At the r2SCAN with HSE06 band edges level, Ru<sub>Ga</sub> in Ga<sub>3</sub>AlP<sub>4</sub> (gallium aluminum phosphide) (P-43m, No. 215) (ordered compound, μ<sub>i</sub> set to the pure elements) (remark: not checked against measurements) shows a formation energy for E<sub>F</sub> in the middle of the band gap of 2.02 eV and a most stable charge state with the Fermi level at midgap of 0.00 e.